Calculated properties

[r2SCAN] Sr2AgAu6Ge (space group C2/m): states at the Fermi level per eV per atom of its element (Sr 4d) = 0.38, states at the Fermi level per eV per atom of its element (Ag 4d) = 0.047, states at the Fermi level per eV per atom of its element (Au 5d) = 0.073, states at the Fermi level per eV per atom of its element (Ge 4s) = 0.075, states at the Fermi level per eV per atom of its element (Ge 4p) = 0.50
[r2SCAN] La3Al2RhO9 (space group P-3m1): computed band gap = 2.4 eV
[r2SCAN+rVV10] FGT (Fe3GeTe2) (space group P63/mmc): site moments (Ge) = -0.11 μB, site moments (Te) = -0.09 μB
[r2SCAN] Cu9Mg2Dy (space group P63/mmc): resistivity times mean free path along worst axis = 21.2 ×10⁻¹⁶ Ω m²
[r2SCAN] Pt2Ni3 (space group P-1): nearest neighbours (Ni–Ni) = 2.50 Å, nearest neighbours (Ni–Pt) = 2.53 Å
[r2SCAN shifted to the HSE06 gap] cubic sodium aluminum hexahydride: onset of direct absorption at 10 per μm = 5.81 eV, direct absorption at 589 nm = 0.00 per μm, efficiency of an ideal solar cell 0.5 μm thick by direct absorption = 0.0 %
[r2SCAN] In2PtTi (space group Cmcm): net moment = 0.0 μB/atom
[r2SCAN+rVV10] AgCdScCl6 (space group P-31c): hole mass (in the ab plane) = 2.7 m_e, hole mass (along c) = 2.2 m_e
[r2SCAN] Ag2InSn2 (space group P-1): field gradient Vzz (In) = -13.0 ×10²¹ V/m², field gradient's asymmetry (In) = 0.33, quadrupole coupling size (In) = 243 MHz, highest NQR line (In) = 40.1 MHz
[r2SCAN] Zn11AgY (space group C2/m): mean Bader charge (Y) = 1.63 e, mean Bader charge (Ag) = -0.58 e, mean Bader charge (Zn) = -0.10 e
[r2SCAN] YIn3S6 (space group P21/m): electron density of states mass = 0.23 m_e, effective density of conduction states at 300 K = 2.7e+18 per cm³, distance to the next conduction band = 0.41 eV, hole mass = 1.4 m_e, hole density of states mass = 2.7 m_e, effective density of valence states at 300 K = 1.1e+20 per cm³
[r2SCAN] ScNi2Si2 (space group I4/mmm): mean Bader charge (Sc) = 1.63 e, mean Bader charge (Ni) = -0.63 e, mean Bader charge (Si) = -0.18 e
[r2SCAN] strontium lanthanum gallate (SrLaGaO4) (space group I4mm): electrons per atom (filled shells, Ga 4p) = 0.7, band centre from the valence band top (filled shells, Ga 4p) = -3.25 eV, electrons per atom (filled shells, O 2p) = 5.0, band centre from the valence band top (filled shells, O 2p) = -1.46 eV
[r2SCAN+U] Li2CrO2F (space group P-3m1): electron mass (in the ab plane) = 3.0 m_e
[r2SCAN+rVV10 shifted to the HSE06 gap] CuTl2I3 (space group Pnnm): computed onset above band gap = 0.68 eV, onset of direct absorption at 10 per μm = 3.47 eV, direct absorption at 589 nm = 0.00 per μm, efficiency of an ideal solar cell 0.5 μm thick by direct absorption = 4.0 %
[r2SCAN] Ga8Ag3Sr3 (space group Immm): mean Bader charge (Sr) = 1.34 e, mean Bader charge (Ag) = -0.39 e, mean Bader charge (Ga) = -0.35 e